Computed values

We ran SevenNet-0 (machine-learned potential) on Hf3ZrO8 (Pmm2) and found that its energy relative to the I-42m order is 0.718 meV/atom.
We ran MACE-MPA-0 (machine-learned potential) on MgZn3O4 (Pc) and found that its energy relative to the I-42m order is 0.616 meV/atom.